DFT results

the study of adsorption in HSE06+D4 (starting from r2SCAN+rVV10's structures) run on As1 S2 Sb2 (20-1) (space group C2/m) finished: HSE06-D4 adsorption energy of CO = -0.21 eV
HSE06 run on Cu2 Ge1 Hg1 Se3 Te1 (space group Cm) finished: calculated minimum direct energy gap = 0.46 eV, calculated band-gap energy (incl. SOC) = 0.34 eV
r2SCAN+U run on Y2VO5 (space group C2/c) (remark: the magnetic order is undecided) finished: highest magnetic moment on any atom = 0.71 μB, saturation magnetisation μ_0M_s = 0.10 T, magnetic energy difference ΔE = E_other − EFM (lowest-energy other order) = 0.0 meV per magnetic atom
r2SCAN+rVV10 run on Fe1 Nb6 Rh1 (space group Pm-3), neutral missing rhodium atom finished: total magnetic moment change ΔM upon vacancy formation = 0.00 μB